Simulation summary

## Co16Si15Bi in #225, (311) slab
DFT-r2SCAN results
remark: perhaps lowered by a distortion
surface energy γ: 0.8 J/m^2

## NdPS in #62
r2SCAN+rVV10 results
remark: 4f levels left out
calculated band gap: 0.5 eV

## zircon-type VPrO4
DFT-r2SCAN results
crystal density: 4.77 g/cm3
formation energy ΔEcp relative to the most competing phases: -255 meV per atom
observed: density 4820 kg/m³, or 4.82 g/cm³

## HgCu2SiTe3S in #8, P_{i}
the study of a defect (r2SCAN+rVV10, against HSE06's band edges) results
defect formation energy at mid-gap under the most favorable growth conditions: 1.87 eV
interstitial formation energy at mid-gap (elemental reference): 1.51 eV

## Ag2CdSiS4 in Pmn21
DFT-r2SCAN results
ion-clamped dielectric constant (r²SCAN): 5.81

## Sm-Cu-Sn compound Sm3Cu6Sn5 in #71
DFT-r2SCAN results
crystal density: 8.57 g/cm3
formation energy ΔEcp relative to the most competing phases: 16 meV per atom
electronic density of states at the Fermi level N(EF): 0.27 per eV per atom

## Cr3Zn4P8O28Te in #1
r2SCAN+U results
remark: the magnetic order is undecided
maximum atomic magnetic moment μ_max: 3.07 Bohr magnetons
volume magnetization μ0M: 0.09 T
energy by which FM order is favored over the best competing order: 0.0 meV per magnetic atom

## CuGeAsS in #31, carriers: holes
DFT-HSE06 results
hole mass mh along the lowest-mass direction with the HSE06 hybrid functional: 0.20 m_e
HSE06-calculated hole mass mh along the highest-mass direction: 4.24 m_e
assured hole density-of-states effective mass (HSE06): 0.66 m_e
valence band complexity factor Nv*K* from HSE06: 2.0
assured Nv*K* for holes (HSE06): 2.0
smallest HSE06 direct gap between the top two valence bands near the band edge: 0.18 eV